First-principles data

amorphous In-Ga-Zn oxide (In:Ga:Zn = 2:3:1), O atom (bonded to 1 In and 2 Ga at 1.82 to 2.12 Å), defect-free, quenched sample 5
functional: r²SCAN with semicore states
remark: such values missed their lab check; a learned potential made the glass
quadrupole coupling C_Q of ¹⁷O: 5.29 MHz

amorphous In-Ga-Zn oxide (In:Ga:Zn = 4:1:1), O atom (bonded to 1 In, 1 Ga and 1 Zn; 3.91 Å from the defect) at interstitial H (charge +1; as a hydroxyl; nearest metals Zn at 2.5 Å, In at 2.6 Å, In at 2.6 Å, In at 3.3 Å and Zn at 3.4 Å)
functional: HSE06 on r²SCAN geometries
remark: such values missed their lab check; a learned potential made the glass
quadrupole coupling C_Q of ¹⁷O: 4.79 MHz

amorphous indium-zinc oxide (1:3 In:Zn), O atom (bonded to 4 Zn; to 3 Zn without the defect; 2.83 Å from the defect) at two interstitial H from a split H2 (charge 0; as one H on metal and a hydroxyl; the metals nearest to either H are Zn at 1.6 Å, Zn at 2.3 Å, Zn at 2.4 Å, Zn at 2.4 Å and Zn at 2.6 Å)
functional: r2SCAN meta-GGA
remark: such values missed their lab check; a learned potential made the glass
quadrupole coupling C_Q of ¹⁷O: 2.97 MHz
field-gradient asymmetry η: 0.79

a-In–Ga–Zn–O with cation ratio In:Ga:Zn = 3:2:1, O atom (bonded to 1 In and 2 Ga; 3.91 Å from the defect) at an O vacancy (charge +2; the missing O was bonded to 2 In, 1 Ga and 1 Zn; nearest metals Ga at 2.0 Å, In at 2.1 Å, Zn at 2.2 Å, In at 2.2 Å and In at 3.4 Å)
functional: r2SCAN meta-GGA
remark: such values missed their lab check; a learned potential made the glass
quadrupole coupling C_Q of ¹⁷O: 4.19 MHz
field-gradient asymmetry η: 0.74

amorphous gallium-zinc oxide (1:5 Ga:Zn), O atom (bonded to 4 Zn; 2.99 Å from the defect) at an O vacancy (charge +2; the missing O was bonded to 4 Zn; nearest metals Zn at 2.1 Å, Zn at 2.6 Å, Zn at 2.7 Å, Zn at 2.8 Å and Zn at 3.4 Å)
functional: r2SCAN meta-GGA
remark: such values missed their lab check; a learned potential made the glass; the sign means little, as η is near 1
quadrupole coupling C_Q of ¹⁷O: 1.34 MHz
field-gradient asymmetry η: 1

amorphous gallium-zinc oxide (2:1 Ga:Zn), O atom (bonded to 2 Ga and 1 Zn at 1.82 to 1.94 Å) (the lower in coupling of 2 such), sample 3, generated by quenching, no defect introduced
functional: r²SCAN with semicore states
remark: such values missed their lab check; a learned potential made the glass
quadrupole coupling C_Q of ¹⁷O: 3.88 MHz

amorphous indium-zinc oxide (5:1 In:Zn), O atom (bonded to 3 In; 3.87 Å from the defect) at an O vacancy (charge +2; the missing O was bonded to 3 In; nearest metals In at 2.1 Å, In at 2.1 Å, In at 2.7 Å, Zn at 3.0 Å and In at 3.8 Å)
functional: HSE06 on r²SCAN geometries
remark: such values missed their lab check; a learned potential made the glass
quadrupole coupling C_Q of ¹⁷O: 3.66 MHz

amorphous indium-gallium oxide (2:1 In:Ga), O atom (bonded to 3 In and 1 Ga; 2.99 Å from the defect) at interstitial H (charge -1; as H on metal; nearest metals Ga at 1.6 Å, In at 2.3 Å, In at 2.9 Å, In at 3.5 Å and In at 3.6 Å)
functional: HSE06 on r²SCAN geometries
remark: such values missed their lab check; a learned potential made the glass; usually not the lowest form at this charge; includes a lasting rearrangement of the glass
quadrupole coupling C_Q of ¹⁷O: -2.89 MHz

amorphous indium-gallium oxide (1:5 In:Ga), O atom (neighbours Ga at 1.84 Å (which has 4 O), Ga at 1.85 Å (4 O), Ga at 1.97 Å (5 O); 2.57 Å from the defect) at an O vacancy holding one H (charge +1; as H on metal; the missing O was bonded to 3 Ga; nearest metals Ga at 2.0 Å, Ga at 2.1 Å, Ga at 2.2 Å, In at 3.5 Å and In at 3.7 Å)
functional: r2SCAN meta-GGA
remark: such values missed their lab check; a learned potential made the glass
quadrupole coupling C_Q of ¹⁷O: 6.03 MHz
field-gradient asymmetry η: 0.78

a-In–Ga–Zn–O with cation ratio In:Ga:Zn = 10:1:1, O atom (bonded to 2 In and 1 Ga; 3.94 Å from the defect) at an O vacancy (charge +2; the missing O was bonded to 4 In; nearest metals In at 2.2 Å, In at 2.4 Å, In at 2.7 Å, In at 2.8 Å and In at 3.5 Å)
functional: HSE06 on r²SCAN geometries
remark: such values missed their lab check; a learned potential made the glass
quadrupole coupling C_Q of ¹⁷O: 5.61 MHz

low-density a-InGaZnO4 (ρ = 5.53 g/cm³), O atom (bonded to 1 In, 1 Ga and 1 Zn; 3.32 Å from the defect) at an O vacancy (charge 0; the missing O was bonded to 2 In and 2 Ga; nearest metals Ga at 1.8 Å, In at 1.9 Å, Ga at 2.4 Å, In at 2.6 Å and Ga at 3.4 Å)
functional: LAK on r²SCAN geometries
remark: such values missed their lab check; a learned potential made the glass
quadrupole coupling C_Q of ¹⁷O: 4.90 MHz

a-In–Ga–Zn–O with cation ratio In:Ga:Zn = 5:1:3, O atom (bonded to 2 In and 2 Zn at 2.00 to 2.20 Å), sample 6, generated by quenching, no defect introduced
functional: r²SCAN with semicore states
remark: such values missed their lab check; a learned potential made the glass
quadrupole coupling C_Q of ¹⁷O: 2.13 MHz

amorphous In-Ga-Zn oxide (In:Ga:Zn = 1:4:1), O atom (bonded to 3 Ga; 3.10 Å from the defect) (the higher in coupling of 2 such) at interstitial H (charge -1; as H on metal; nearest metals Ga at 1.7 Å, Ga at 1.8 Å, Ga at 2.6 Å, Zn at 2.7 Å and In at 3.1 Å)
functional: LAK on r²SCAN geometries
remark: such values missed their lab check; a learned potential made the glass; usually not the lowest form at this charge
quadrupole coupling C_Q of ¹⁷O: 5.67 MHz

amorphous indium-zinc oxide (2:1 In:Zn), O atom (bonded to 2 In and 2 Zn at 2.02 to 2.19 Å), sample 6, generated by quenching, no defect introduced
functional: r²SCAN with semicore states
remark: such values missed their lab check; a learned potential made the glass
quadrupole coupling C_Q of ¹⁷O: -1.54 MHz

amorphous indium-gallium oxide (1:2 In:Ga), O atom (bonded to 1 In and 3 Ga at 1.95 to 2.24 Å), sample 6, generated by quenching, no defect introduced
functional: LAK on r²SCAN geometries
remark: such values missed their lab check; a learned potential made the glass
quadrupole coupling C_Q of ¹⁷O: -2.29 MHz

a-In–Ga–Zn–O with cation ratio In:Ga:Zn = 1:1:2, O atom (bonded to 1 In and 3 Zn; 2.66 Å from the defect) at interstitial H (charge +1; as a hydroxyl; nearest metals Ga at 2.5 Å, In at 2.7 Å, Zn at 2.7 Å, Zn at 2.7 Å and Zn at 2.9 Å)
functional: r2SCAN meta-GGA
remark: such values missed their lab check; a learned potential made the glass
quadrupole coupling C_Q of ¹⁷O: -2.74 MHz
field-gradient asymmetry η: 0.46